Simulation summary

Au2Si (Fm-3m) by PET-MAD-S 1.6 (machine-learned potential) => formation energy per atom 0.06 eV per atom
Ga2InBAsP3 (Cm) by MS1 => formation energy per atom -0.14 eV per atom
V2Nb (Fd-3m) by HSE (remark: doubtful: it includes the strain energy of another functional's geometry) => formation energy per atom -0.09 eV per atom
AlCoF6 (R-3) by GGA-PBEsol => formation energy per atom -2.60 eV per atom